DFT results

When the gas-phase reaction TaF5(NH2Me) → TaF5 + MeNH2 is calculated with CCSD(T)//PBE0-D3(BJ) (remark: not checked against measurements), the bond dissociation enthalpy at 298 K is 147.1 kJ/mol. When O on N's site next to a vacancy of Ga in wurtzite GaN (P63mc) (charge 0, spin 1, about Cs symmetry, nucleus: Ga with 4 N at 1.92 to 1.95 Å, 1.92 Å from the atom with the most spin, mean of 2 alike, the higher in isotropic coupling's size of 2 such) is calculated with PBEsol on HSE06 geometries (remark: the ground state is unsure), the ⁶⁹Ga quadrupolar coupling constant CQ is 10.5 MHz and the Voronoi spin population of the atom is -0.002 electrons. When MoO₂Br₂* → MoOBr₂* + O* on Mo(110) already carrying 5.3 × 10¹⁴ H adatoms/cm² (A = 1.12 nm²) is calculated with r²SCAN+rVV10//rev-vdW-DF2 (remark: the same calculation in rev-vdW-DF2 missed its lab check on clean surfaces' barriers; the barrier may be too high, as the path starts above the reactants' lowest state), the transition-state energy referenced to the vapour-phase reactant is -5.24 eV and the ETS(covered) − ETS(clean), both relative to the gas phase is 0.47 eV. We ran rev-vdW-DF2//r²SCAN+rVV10 on the removal of one surface atom as WO2(g) on initially unpassivated tungsten (110) surface with oxygen adsorbed to an areal density of 10.6 atoms/nm² (cell area 0.85 nm²) (remark: not checked against measurements; an upper bound) and found that its lowest removal energy found among the sites, with any ligands supplied by the surface is 8.69 eV.